* fcc Rh(111)/Si (3.6 atoms/nm²)/fcc Rh(111) interface, listed from the bottom up, close-packed rows parallel, the two leads aligned: r²SCAN (remark: an idealized interface; a lower structure may exist) average QTAIM (Bader) charge of the interlayer Si atoms 0.75 e, shortest Si–Rh interatomic distance 2.55 Å
* junction of one Al-terminated and one Al2-terminated θ-CuAl2(110) electrode separated by a layer of Si with an areal density of 8.2 atoms nm⁻², listed from the bottom up, close-packed rows parallel: r²SCAN (remark: an idealized interface) average QTAIM (Bader) charge of the interlayer Si atoms -1.37 e, shortest Si–Al interatomic distance 2.51 Å, shortest Si–Cu interatomic distance 2.38 Å